Formula & Symmetry & Case & Theory & Remark & Result \\
\hline
HfTiPd$_{2}$Ge$_{4}$ & P4mm, #99 & - & PBEsol+DMFT & - & largest screened d-shell local moment in the paramagnetic phase 0.160 Bohr magnetons; largest instantaneous d-electron local moment 1.630 Bohr magnetons; m*/m$_{band}$ 1.079 \\
CaAlSiH & P3m1, #156 & (11$\bar{2}$0) surface, 8.2 Å thick film & AM05 & - & surface formation energy 1.01 J/m^2 \\
TiNi5 & Cmmm & (010) surface, 10.5 Å film & PBEsol & - & density of electronic states g(E) within roughly 0.2 eV on either side of the Fermi level 1.158 states/eV per atom \\
Ta2Ru3Co3 & P4mm & neutral Co vacancy (next to 6 Co, 2 Ru and 4 Ta), 32-atom cell & HSE12 & - & density of electronic states g(E) within roughly 0.4 eV on either side of the Fermi level 0.540 states/eV per atom \\
MgFeCr$_{4}$O$_{8}$ & Imm2, #44 & $\mathrm{Vac_{Cr}}$[0] (site 1 of 2), 28 atoms per supercell & HSE06 & - & density of electronic states g(E) within roughly 0.4 eV on either side of the Fermi level 0.012 states/eV per atom; net spin magnetisation per cell 6 Bohr magnetons; highest spin moment of any atom 3.957 Bohr magnetons \\
LuH3 & P-3c1 & Hf substituting for Lu, 1 in 6 & vdW-DF-C09 & - & calculated occupied-unoccupied gap 0.000 eV \\
La$_{2}$Al$_{2}$Ge & Cmcm, #63 & (1 0 0) surface, 8.2 Å thick film & r²SCAN & doubtful: the cells may differ in a second way, such as a distortion that only some of them made, so their differences needn't come from the stated change & extent of the slab's atomic coordinates along the surface normal 7.213 Å \\
VTe$_{4}$ & P4/mcc, #124 & (1 0 0) surface, 12.7 Å thick film & PET-MAD-S 1.6 (machine-learned potential) & - & surface formation energy 0.07 J/m^2 \\
Mg$_{3}$CdTe$_{4}$ & Pm$\bar{3}$m, #221 & - & r²SCAN & - & density of electronic states g(E) within roughly 0.4 eV on either side of the Fermi level 0.191 states/eV per atom; ΔH$_{mix}$ relative to CdTe (Fm$\bar{3}$m) and MgTe (Fm$\bar{3}$m) 9.123 meV atom⁻¹ \\
MgCd$_{2}$ZnO$_{4}$ & Cm, #8 & $\mathrm{Vac_{Cd}}$[0] (site 4 of 4), vs. pure elements, 32 atoms/cell & r2SCAN+D3(BJ) & doubtful: it includes the strain energy of another functional's geometry & energy of formation 5.58 eV \\
In$_{3}$Al$_{3}$P$_{4}$Sb$_{2}$ & P1, #1 & $\mathrm{Vac_{In}}$[0] (next to 3 P and 1 Sb), 48 atoms per supercell & r²SCAN & - & calculated largest gap near E$_{F}$ 0.840 eV; calculated occupied-unoccupied gap 0.000 eV \\
ScInSe$_{2}$ & R3m, #160 & (11$\bar{2}$0) surface, 5.7 Å thick film & SevenNet-0 (machine-learned potential) & - & surface formation energy 0.44 J/m^2 \\
RuNi & P3m1, #156 & (11$\bar{2}$0) surface, 5.2 Å thick film & r²SCAN & - & density of electronic states g(E) within roughly 0.2 eV on either side of the Fermi level 1.339 states/eV per atom; DOS spin polarization near E$_{F}$ -10.55 %; highest spin moment of any atom 1.291 Bohr magnetons \\
TiV$_{2}$C$_{2}$ & R$\bar{3}$m, #166 & (11$\bar{2}$0) surface, 8.8 Å thick film & HSE03 & - & density of electronic states g(E) within roughly 0.2 eV on either side of the Fermi level 0.424 states/eV per atom \\
ScCo4Au & F-43m & neutral Sc-on-Au antisite, 24-atom cell & PBEsol+DMFT & - & largest screened d-shell local moment in the paramagnetic phase 0.695 Bohr magnetons; largest instantaneous d-electron local moment 1.550 Bohr magnetons \\
Ba2Ag6In & P-3m1 & - & r²SCAN & - & length of lattice vector a 6.406 Å; c-axis lattice parameter 6.320 Å; D$_{calc}$ 7.664 g/cm³; average nearest-neighbor distance 2.986 Å; shortest interatomic distance d$_{min}$ 2.847 Å \\